## MgAgAl in Pnma
r²SCAN results
planar-surface α_s: 30 %
Q_LSP (−ε′/ε″) at 300 nm: 1.97
optical reflectivity at a wavelength of 300 nm: 76 %
visible light transmission (VLT) at 10 nm film thickness: 16 %

## Na2MgPb in P63/mmc, wavelength: 250, thickness: 10
GGA-PBEsol results
planar-surface α_s: 43 %
visible light transmission (VLT) at 10 nm film thickness: 26 %
hyperbolic bandwidth: 0.00 eV
reflectance contrast between polarisations at 250 nm: 15 points

## tetragonal Al2Ga3Sc in P4mm
r²SCAN results
planar-surface α_s: 23 %
Q_LSP (−ε′/ε″) at 633 nm: 0.60
optical reflectivity at a wavelength of 633 nm: 74 %
visible light transmission (VLT) at 10 nm film thickness: 9 %
reflectance contrast between polarisations at 633 nm: 1 points
median-to-maximum ratio of the plasma frequencies along the three principal axes: 1

## Bi2SnTe2 in R-3m
r²SCAN results
planar-surface α_s: 40 %
Q_LSP (−ε′/ε″) at 350 nm: 0.81
optical reflectivity at a wavelength of 350 nm: 65 %
visible light transmission (VLT) at 10 nm film thickness: 28 %
reflectance contrast between polarisations at 350 nm: 5 points
median-to-maximum ratio of the plasma frequencies along the three principal axes: 0.99

## hexagonal GaNi in P6/mmm
r²SCAN results
planar-surface α_s: 36 %
Q_LSP (−ε′/ε″) at 555 nm: 0.50
optical reflectivity at a wavelength of 555 nm: 61 %
visible light transmission (VLT) at 10 nm film thickness: 29 %
reflectance contrast between polarisations at 555 nm: 14 points
median-to-maximum ratio of the plasma frequencies along the three principal axes: 0.35

## tetragonal BaGe4 in I4/mmm
r²SCAN results
planar-surface α_s: 35 %
Q_LSP (−ε′/ε″) at 633 nm: 0.21
optical reflectivity at a wavelength of 633 nm: 56 %
visible light transmission (VLT) at 10 nm film thickness: 26 %
reflectance contrast between polarisations at 633 nm: 25 points
median-to-maximum ratio of the plasma frequencies along the three principal axes: 1

## orthorhombic Os2ThSiC in Cmcm
r²SCAN results
planar-surface α_s: 48 %
Q_LSP (−ε′/ε″) at 450 nm: 0.00
optical reflectivity at a wavelength of 450 nm: 45 %
reflectance contrast between polarisations at 450 nm: 12 points

## cubic Pt2Ac in Fd-3m
r²SCAN results
planar-surface α_s: 43 %
Q_LSP (−ε′/ε″) at 633 nm: 0.30
optical reflectivity at a wavelength of 633 nm: 64 %
visible light transmission (VLT) at 10 nm film thickness: 30 %
reflectance contrast between polarisations at 633 nm: 0 points
median-to-maximum ratio of the plasma frequencies along the three principal axes: 1

## TiP-type ZrAs in P63/mmc
r²SCAN+rVV10 results
planar-surface α_s: 46 %
Q_LSP (−ε′/ε″) at 633 nm: 0.17
optical reflectivity at a wavelength of 633 nm: 54 %

## orthorhombic AlAuMg in Pnma
r²SCAN results
planar-surface α_s: 28 %
Q_LSP (−ε′/ε″) at 250 nm: 1.24
optical reflectivity at a wavelength of 250 nm: 61 %
visible light transmission (VLT) at 10 nm film thickness: 27 %
reflectance contrast between polarisations at 250 nm: 4 points

## hexagonal Y3H2 in P6_3/mmc
r²SCAN+rVV10 results
planar-surface α_s: 49 %
Q_LSP (−ε′/ε″) at 633 nm: 0.00
optical reflectivity at a wavelength of 633 nm: 56 %

## PdBi2 in I4/mmm
r²SCAN results
planar-surface α_s: 36 %
Q_LSP (−ε′/ε″) at 250 nm: 0.32
optical reflectivity at a wavelength of 250 nm: 49 %
visible light transmission (VLT) at 10 nm film thickness: 16 %
reflectance contrast between polarisations at 250 nm: 2 points

## cubic CdPd2Lu in Fm-3m
r²SCAN results
planar-surface α_s: 28 %
Q_LSP (−ε′/ε″) at 633 nm: 0.84
optical reflectivity at a wavelength of 633 nm: 58 %
visible light transmission (VLT) at 10 nm film thickness: 54 %
reflectance contrast between polarisations at 633 nm: 0 points
avg. imaginary dielectric constant from band-to-band transitions (800–2500 nm): 12.2

## trigonal Ag4NbS2 in P321
r²SCAN+rVV10 results
planar-surface α_s: 45 %
Q_LSP (−ε′/ε″) at 633 nm: 0.19
optical reflectivity at a wavelength of 633 nm: 49 %
visible light transmission (VLT) at 10 nm film thickness: 39 %
reflectance contrast between polarisations at 633 nm: 28 points
median-to-maximum ratio of the plasma frequencies along the three principal axes: 1

## hexagonal VPdS2 in P6_3/mmc
r²SCAN results
planar-surface α_s: 56 %
visible light transmission (VLT) at 200 nm film thickness: 0.0 %

## tetragonal PbCdMg in P4mm
r²SCAN results
planar-surface α_s: 17 %
Q_LSP (−ε′/ε″) at 532 nm: 1.64
optical reflectivity at a wavelength of 532 nm: 82 %
visible light transmission (VLT) at 10 nm film thickness: 15 %
reflectance contrast between polarisations at 532 nm: 1 points
median-to-maximum ratio of the plasma frequencies along the three principal axes: 1